Computed values

reaction MoCpCl* → MoCl* + (Cp)* on Mo(110) | r2SCAN+rVV10//rev-vdW-DF2 (remark: this method puts whole depositions too far uphill) | reaction energy with each species adsorbed separately: 0.31 eV
CHCCC(ads) → CHC(ads) + C2(ads) on Ru(0001) | RPBE//rev-vdW-DF2 (remark: not checked against measurements) | reaction energy with each species adsorbed separately: -0.18 eV